Calculated properties

Task: estimate the r2SCAN meta-GGA result for cadmium on the indium site (CdIn) in orthorhombic Y3Co3In in Cmcm (1 in 6).
Answer: unit cell dimension a 4.312 Å, cell length b 10.09 Å, unit cell dimension c 13.05 Å, mean dopant–neighbour distance over the 4 closest atoms 2.746 Å and relative change in volume per atom -0.251 %

Q: What does r2SCAN+SOC give for tetragonal ThZn4(100) in I4/mmm (4.2 Å film)?
A: The WF is 4.20 eV.

Q: What does r2SCAN meta-GGA give for the neutral cadmium vacancy (VCd) (site 2 of 3) in trigonal Cd7HgS2Se6 in P3m1 (32-atom cell)?
A: The avg. 1NN radial relaxation around the defect (+ outward, − inward) is -0.130 Å and the max. displacement of host atoms is 0.215 Å.

Task: estimate the HSEsol result for rhombohedral La2ZnCrO6(11-20) in R-3 (5.5 Å film).
Answer: total magnetic moment per atom 0.20 μB per atom

Task: estimate the r2SCAN+SOC result for tetragonal ScW(001) in P4/nmm (15.0 Å film).
Answer: surface energy σ 0.80 J/m²

Q: What does GGA-PBEsol give for cadmium on the indium site (CdIn) in cubic LaAgInGa in F-43m (25% Cd) (remark: doubtful)?
A: The M_tot per cell is 0.140 Bohr magnetons and the maximum spin magnetic moment on a single atom is 0.008 Bohr magnetons.

Q: What does HSE06 hybrid DFT give for tin on the germanium site (SnGe) (site 3 of 6) in trigonal Ge6SSeTe4 in P3m1 (4.17% Sn)?
A: The calculated largest gap near E_F is 0.551 eV and the calculated E_LUMO − E_HOMO is 0.551 eV.

Task: estimate the optB88-vdW result for trigonal Ta2W(10-11) in P-3m1 (9.2 Å film).
Answer: WF 3.69 eV

Task: estimate the SevenNet-l3i5 (machine-learned potential) result for the neutral sodium vacancy (VNa) (site 1 of 2) in rhombohedral Na2TlBiI6 in R3 (30-atom cell, from the pure elements).
Answer: defect formation energy 2.29 eV

Q: What does r2SCAN+SOC give for Ca5Sb3 in P63/mcm?
A: The electronic DOS in a window of about ±0.4 eV centered on the Fermi energy is 0.263 states/eV per atom.

Task: estimate the r2SCAN meta-GGA result for a neutral arsenic-on-nitrogen antisite (AsN) (site 2 of 3) in monoclinic Ga2NAs in Pm (24-atom cell).
Answer: avg. 1NN radial relaxation around the defect (+ outward, − inward) 0.290 Å and max. displacement of host atoms 0.458 Å

Task: estimate the HSE06 hybrid DFT result for monoclinic CaMgSn2P4O16 in C2/m.
Answer: calculated bandgap 5.10 eV